Computed values

crystal & symmetry & case & functional & remark & E$_{surf}$ [J/m^2] \\
\hline
rhombohedral Ta$_{7}$V$_{6}$(10$\bar{1}$1) slab & R$\bar{3}$m & film 12.9 angstroms in thickness & hybrid DFT (HSE06) & doubtful: it includes the strain energy of another functional's geometry & 2.86 \\
Ga2Al2AsSb3 & Cm & (010) surface, 6.4 Å film & hybrid DFT (HSE06) & - & 0.63 \\
Y5Ru4Ga & P4/mmm & (101) surface, 13.3 Å film & DFT (LDA) & doubtful: it includes the strain energy of another functional's geometry & 1.93 \\
orthorhombic Ag$_{2}$SnS$_{2}$Te(100) slab & Cmc2$_{1}$ & film 6.1 angstroms in thickness & GAM & doubtful: it includes the strain energy of another functional's geometry & 0.18 \\